DFT results

At the r2SCAN+rVV10 level, tetragonal MgHgZn2Se4 (magnesium mercury zinc selenide) (I-4) shows a net magnetic moment μ of 0.00 Bohr magnetons per atom.

At the GGA-PBEsol level, MoGe2 (Pnma) shows a net magnetic moment μ of 0.00 Bohr magnetons per atom.